formula; system; method; remark; result
reaction Ni(CH2CHCH2)(Cp)* → Ni(CH2CHCH)(Cp)* + H* on Al-terminated Ni2Al3(10-11); -; rev-vdW-DF2; this method puts whole depositions too far uphill; energy change of the surface reaction, each species adsorbed on its own -2.32 eV
the reaction C2H6* → 2 CH3* on Al/Cu-terminated η2-CuAl(001) (axes b < c < a); -; r²SCAN+rVV10//rev-vdW-DF2; not checked against measurements; energy change of the surface reaction, each species adsorbed on its own -0.50 eV
reaction Mo((CH3)3CN)2(N(CH3)2)2* + H* → Mo((CH3)3CN)2(N(CH3)2)* + HN(CH3)2* on Si-terminated Mo3Si(110); -; optB88-vdW//rev-vdW-DF2; this method puts whole depositions too far uphill; energy change of the surface reaction, each species adsorbed on its own -0.86 eV
AlH3Cl* → AlH3* + Cl* on Al/Ru-terminated RuAl(110); -; optB88-vdW//rev-vdW-DF2; this method puts whole depositions too far uphill; energy change of the surface reaction, each species adsorbed on its own -0.34 eV
adsorbate-free β-Si3N4(10-10); etch step ClF3(g) → ClF2 (on 2 N) + F (on 1 Si), with the surface's N-Si and N-Si parted (ClF3 breaking its Cl-F bond), cell area 1.32 nm²; rev-vdW-DF2//r²SCAN+rVV10; not checked against measurements; energy of the product state with respect to the non-interacting reactants -5.35 eV
amorphous ZnSnO3; reaction Sn-O + NH3 → Sn-NH2 + H-O of one molecule with one Sn-O bond, at one 2.06 Å bond picked as typical, with the attacked Sn bonded to 6 O, and the leaving O to 2 Zn and 2 Sn at angles of 91°, 98° and 104° to the bond; r²SCAN+rVV10; "this method missed its lab check on reaction energies; a learned potential made the glass; other bonds change too; the search is unsure in glasses with a metal; the attacked bond doesn't fully break; includes a lasting rearrangement of the glass"; ΔEr with respect to the isolated gas molecule and the empty glass host (exothermic if < 0) 1.37 eV
CO2* → CO* + O* on the Sc/Si-terminated ScSi(010) surface (lattice constants c < a < b); -; r²SCAN+rVV10//rev-vdW-DF2; not checked against measurements; energy change of the surface reaction, each species adsorbed on its own -0.11 eV
the reaction CHCCHCH2CHC* → CCHCH2CHC* + CH* on Pt(111); -; RPBE//rev-vdW-DF2; not checked against measurements; energy change of the surface reaction, each species adsorbed on its own -0.79 eV
non-crystalline La2O3; reaction La-O + HBr → La-Br + H-O of one molecule with one La-O bond, reaction at one typical 2.41 Å bond, where the attacked La has 6 O ligands and the departing O binds 4 La at 95°, 98° and 110° to that bond; rev-vdW-DF2 on r²SCAN+rVV10 geometries; "the same calculation in r2SCAN+rVV10 missed its lab check on reaction energies; a learned potential made the glass; other bonds change too; the search is unsure in glasses with a metal; the molecule falls apart with no barrier; the attacked bond doesn't fully break"; ΔEr with respect to the isolated gas molecule and the empty glass host (exothermic if < 0) -0.96 eV
Hf(NH2)Br2* → Hf(NH2)Br* + Br* on Hf/N-terminated HfN(100); -; r²SCAN+rVV10//rev-vdW-DF2; this method puts whole depositions too far uphill; energy change of the surface reaction, each species adsorbed on its own -0.08 eV
HCHO* → HCO* + H* on Ir(100); -; r²SCAN+rVV10//rev-vdW-DF2; not checked against measurements; energy change of the surface reaction, each species adsorbed on its own -0.81 eV
non-crystalline La2Si2O7; reaction La-O + H2S → La-SH + H-O of one molecule with one La-O bond, for a single typical 2.43 Å bond, target La 6-fold coordinated by O, leaving O attached to 1 Si and 2 La at 116° and 136° to the bond; r²SCAN on r²SCAN+rVV10 geometries; "the same calculation in r2SCAN+rVV10 missed its lab check on reaction energies; a learned potential made the glass; other bonds change too; the search is unsure in glasses with a metal; the attacked bond doesn't fully break"; ΔEr with respect to the isolated gas molecule and the empty glass host (exothermic if < 0) 1.70 eV